Q: What does optB88-vdW give for Sn2SiGe3 (P3m1) (remark: without LO-TO splitting)?
A: The maximum zone-center phonon frequency (no LO-TO splitting) is 320 cm-1.

Q: What does PBEsol give for MgHfSiO5 (Cc) (on the lattice of MgTiSiO5) (remark: without LO-TO splitting)?
A: The maximum zone-center phonon frequency (no LO-TO splitting) is 1032 cm-1.

Task: estimate the rev-vdW-DF2 result for LiGaS2 (I-42d) (remark: without LO-TO splitting).
Answer: maximum zone-center phonon frequency (no LO-TO splitting) 394 cm-1

Task: estimate the r²SCAN result for W3VCN (Imm2) (remark: without LO-TO splitting).
Answer: maximum zone-center phonon frequency (no LO-TO splitting) 736 cm-1